At the PBEsol level, Rb2LiRhF6 [P-3m1] shows a calculated energy gap of 2.17 eV.
According to PBE, WIr3 [Pm-3m] has a minimum optical phonon frequency ω_min at the Γ point (imaginary modes negative) of 102.9 cm⁻¹.
According to PBE, LaPbAlNbO6 [F-43m] (-1.5% (001) biaxial strain) has an electronic DOS in a window of about ±0.2 eV centered on the Fermi energy of 0.527 states/eV per atom, an elastic strain energy of 4.665 meV per atom and an average in-plane stress (tensile positive) of -4.249 GPa.
According to PBEsol, Ga2SeS [P-6m2] has a calculated minimum direct band gap of 0.936 eV.
According to LDA, a 2D sheet of VMoS4 has a work function Φ of 6.10 eV.
At the PBEsol level, AuIn3 [C2/m] (-0.75% biaxial strain in the (001) plane) shows a V/N of 23.4 Å^3/atom.
According to r2SCAN, TaWC2 [P4/mmm] (remark: without LO-TO splitting) has a top zone-centre optical mode of 599 cm⁻¹.
At the r2SCAN level, HfSe2 [P2_1/c] shows a minimum optical phonon frequency ω_min at the Γ point (imaginary modes negative) of 51.57 cm⁻¹.
At the PBE level, Ni [Fm-3m] shows a c12 of 156.2 GPa, a c44 of 127.5 GPa, a largest atomic spin magnetic moment of 0.650 μB, a VRH Poisson's ratio of 0.294, a speed of sound (longitudinal, polycrystalline) of 5.975 km s⁻¹ and a transverse acoustic velocity vT in polycrystalline form of 3.228 km s⁻¹. When it is measured, the C12 is 150 GPa (fcc, single crystal), the C44 is 124.2 GPa (fcc), the ordered moment is 0.6 μB (fcc, for Ni, 0 K, neutron diffraction), the Poisson's ratio is 0.3 (annealed), the longitudinal speed of sound is 5.63 km/s (293 K, isotropic solid) and the transverse speed of sound is 2.96 km/s (293 K, isotropic solid).
At the rev-vdW-DF2 level, Pb2Si4C3Ge3 [P3m1] shows an electronic DOS in a window of about ±0.4 eV centered on the Fermi energy of 0.214 states/eV per atom.
At the SCAN level, Cr3C2N [P-62m] (+1.6% biaxial strain in the (0001) plane) (remark: doubtful) shows a V/N of 8.3 Å^3/atom.
At the PBE level, Hf2WMoN4 [C2/m] (under 3 GPa) shows an electronic DOS in a window of about ±0.2 eV centered on the Fermi energy of 0.247 states/eV per atom.